Calculated properties

1. rutile GeO2 (P42/mnm) with Ce at 6.25% of the Ge positions and a dopant density of 2.2 × 10²¹ /cm³, neutral dopant superlattice, lattice fixed at the undoped r2SCAN value, D_2h site, without SOC: TASK on r2SCAN geometries (remark: not checked against measurements; another form is close in energy, and other methods may prefer it) calculated mean energy of the Ce f level in the gap (above the valence band edge) 3.20 eV, calculated bottom of the Ce f level in the gap (above the valence band edge) 2.98 eV, calculated top of the Ce f level in the gap (above the valence band edge) 3.36 eV, filling of the Ce f level in the gap 0.0 %, share on Ce of the Ce f level in the gap 98 %